Calculated properties

1. SrRbCl₂Br (space group P4/mbm), (101) facet, 9.4 Å film: LAK (remark: doubtful: it includes the strain energy of another functional's geometry) surface energy 0.33 J/m2
2. Bi₂Ca₃Sb (space group P6₃/mcm), (10-10) facet, 7.2 Å film: MACE-MPA-0 (machine-learned potential) surface energy 0.57 J/m2
3. InIr₂Hf (space group I4/mmm), (100) facet, 6.4 Å film: r2SCAN meta-GGA surface energy 2.15 J/m2
4. InNiRhMg (space group F-43m), (110) facet, 8.8 Å film: DFT (PBEsol) surface energy 1.41 J/m2
5. CoFeTi₂Sb₂ (space group R3m), (11-20) facet, 8.2 Å film: DFT (PBEsol) surface energy 1.81 J/m2
6. GaIn₄As₅ (space group R3m), (11-20) facet, 8.5 Å film: r2SCAN meta-GGA surface energy 0.55 J/m2
7. marcasite-type NiSe2 (space group Pnnm), (100) surface, 7.3 Å film: DFT-LDA (remark: doubtful: it includes the strain energy of another functional's geometry) surface energy 1.04 J/m2
8. ZnBaO₂ (space group Pna2₁), (100) facet, 9.5 Å film: r2SCAN+D3(BJ) surface energy 0.66 J/m2